Simulation summary

We ran r2SCAN on GaAs, doped with 10^15.4 cm⁻³ C, grown at 480 °C with anion share 0.8 (remark: an upper limit) and found that its log10 of the solid solubility limit in atoms/cm³ is 10.00.